Computed values

cubic Ba3GeO5 [P-43m, #215], Ca_Ba, substitution level 1/12 by PBEsol → ΔE_sub -0.14 eV
triclinic ordered InAs0.75Sb0.25 [P1, #1], Se_Sb, substitution level 1/4 by PET-MAD-S 1.6 (machine-learned potential) → ΔE_sub -0.91 eV
VWMoMn [F-43m], Ti substituting for V, 1 in 8 by rSCAN (remark: doubtful: it includes the strain energy of another functional's geometry) → ΔE_sub -1.36 eV
orthorhombic VInO4, Zn_V, substitution level 1/6 by PBEsol → ΔE_sub 10.08 eV
hexagonal Bi2Si3O9 [P63/m, #176], Zn_Bi, substitution level 1/4 by r²SCAN (remark: doubtful: a missing or small moment may come from starting with too little spin, or none) → ΔE_sub 2.70 eV
TeI4 [P-1], S substituting for I (1-fold site), 1 in 24 by PET-OMat-S+D3(BJ) (machine-learned potential) → ΔE_sub 1.29 eV
monoclinic Cr2K2O7 [C2/c, #15], substitutional vanadium on the Cr site, substitution level 1/8 by HSE06 → ΔE_sub -1.30 eV
tetragonal SnVNb14 [P4/mmm, #123], Ta_Nb (site 3 of 5), substitution level 1/28 by PBEsol → ΔE_sub 0.04 eV
3R-CuYO2, Lu_Y, substitution level 1/7 by HSE06 (remark: doubtful: it includes the strain energy of another functional's geometry) → ΔE_sub 0.23 eV
tetragonal Al5Ni3PtRu [P4mm, #99], Fe_Al (site 2 of 5), substitution level 1/20 by r²SCAN → ΔE_sub 1.35 eV
cubic V2U [Fd-3m, #227], La_U, substitution level 1/8 by PET-OMat-S (machine-learned potential) → ΔE_sub 1.29 eV
MnPd6Bi [P4/mmm], Ni substituting for Pd (next to 2 Bi, 2 Mn and 8 Pd), 1 in 24 by r²SCAN → ΔE_sub 0.64 eV